With r2SCAN meta-GGA, we obtain for the asymmetric 52.2° grain boundary (5 -11 3)/(-5 -9 7) (Σ31) in fcc Cu a radius of the largest interstitial hole, to the nearest nucleus of 1.94 Å.
With r2SCAN meta-GGA, we obtain for the asymmetric 51.7° grain boundary (6 -8 5)/(2 0 -1) (Σ25) in CsCl-type RuAl a radius of the largest interstitial hole, to the nearest nucleus of 2.13 Å.
Calculations on the Σ35 (513)[11-2] symmetric tilt grain boundary in bcc Ta with r2SCAN meta-GGA (remark: may depend on the cell's size) yield a radius of the largest interstitial hole, to the nearest nucleus of 2.15 Å.
Calculations on the 83° (1 0 1̄)/(3̄ 3 2̄) asymmetric grain boundary in C11b MoSi₂ with r2SCAN meta-GGA yield a radius of the largest interstitial hole, to the nearest nucleus of 2.10 Å.
With r2SCAN meta-GGA, we obtain for the Σ13 (111) twist grain boundary in fcc Ir a radius of the largest interstitial hole, to the nearest nucleus of 2.00 Å.
With r2SCAN meta-GGA, we obtain for the Σ79 (10 7 3)[-111] symmetric tilt grain boundary in bcc W a radius of the largest interstitial hole, to the nearest nucleus of 2.17 Å.